Simulation summary

## CoNiSi [Pnma]
DFT-r2SCAN results
states at the Fermi level: 0.53 per eV per atom